Computed values

rev-vdW-DF2 gives a parallel bilayer of WS2 on MoS2 midway between AbA BcB and AbA CaC stacking (stacking notation starts at the bottom, capitals mark anions, common in-plane lattice imposed on the layers) (remark: not checked against measurements) an electrostatic potential of the top vacuum region relative to the bottom one of 31.6 mV.
HSE06-D3(BJ) on r2SCAN+rVV10 geometries gives a 4-layer stack of BN in Ab Ca Ac Cb stacking (sites lettered from the bottom, anions in capitals) (remark: not checked against measurements) an electrostatic potential of the top vacuum region relative to the bottom one of 0.0 mV and an OOP 2D polarization (positive when pointing up) of 0.000 pC/m.
optB86b-vdW predicts that a parallel bilayer of PtS2 on H-MoTe2 midway between AbA BcA and AbA CaB stacking (stacking notation starts at the bottom, capitals mark anions, common in-plane lattice imposed on the layers) (remark: not checked against measurements) has an electrostatic potential of the top vacuum region relative to the bottom one of -318.3 mV.
rev-vdW-DF2 predicts that a bilayer of MoSSe (S-Mo-Se from the bottom) in AbA BaB stacking (sites lettered from the bottom, anions in capitals) (remark: not checked against measurements) has an electrostatic potential of the top vacuum region relative to the bottom one of 1385.1 mV, an interlayer shear mode (SM) frequency for rigid layers of 19.8 cm-1 and a LB mode frequency (rigid-layer approximation) of 34.5 cm-1.
HSE06-D3(BJ) on r2SCAN+rVV10 geometries gives a 3-layer stack of H-MoTe2 in AbA BcB AbA stacking (site letters run upward through the stack, cations lowercase and anions uppercase) (remark: not checked against measurements) an electrostatic potential of the top vacuum region relative to the bottom one of 0.0 mV and an OOP 2D polarization (positive when pointing up) of 0.000 pC/m.
HSE06-D3(BJ) on r2SCAN+rVV10 geometries gives a 0°-aligned PtSe2-on-GaSe heterobilayer with AbbA-BcA stacking order (stacking notation starts at the bottom, capitals mark anions, common in-plane lattice imposed on the layers) (remark: not checked against measurements) an electrostatic potential of the top vacuum region relative to the bottom one of -173.4 mV.
HSE06-D3(BJ) on r2SCAN+rVV10 geometries predicts that an antiparallel SnSe2 homobilayer with the stacking sequence AbC AcB (P_⊥ = 1 GPa, sites bottom → top, anions uppercase) (remark: not checked against measurements) has an electrostatic potential of the top vacuum region relative to the bottom one of 23.2 mV.
HSE06-D3(BJ) on r2SCAN+rVV10 geometries gives a stack of α-In2Se3 (fourfold side down), α-In2Se3 (fourfold side up) and α-In2Se3 (fourfold side down) (bottom to top) in AbBcA CaBbC AbBcA stacking (site letters run upward through the stack, cations lowercase and anions uppercase) (remark: not checked against measurements) an electrostatic potential of the top vacuum region relative to the bottom one of -1398.7 mV and an OOP 2D polarization (positive when pointing up) of -12.384 pC/m.